First-principles data

1T-titanium ditelluride by r2SCAN+D3(BJ)-ATM -> N(E) within ~0.2 eV of E_F 0.392 states/eV per atom, mean Fermi velocity ⟨v_F⟩ 4.040 10⁵ m/s
CaPd2As2 (calcium palladium arsenide), (100) slab, about 9 Å thick (on the ordered crystal's own axes) by DFT-PBEsol (remark: doubtful) -> N(E) within ~0.2 eV of E_F 0.431 states/eV per atom
TbLaTe6 (terbium lanthanum telluride) in Amm2, no. 38, nanosheet, 1 layer by DFT-r2SCAN (remark: not the ground state; doubtful) -> N(E) within ~0.2 eV of E_F 0.267 states/eV per atom, spin polarization near E_F -22.35 %
cerium tritelluride (CeTe3) in Cmcm, no. 63, nanosheet, 1 layer by DFT (LDA) (remark: doubtful) -> N(E) within ~0.2 eV of E_F 2.756 states/eV per atom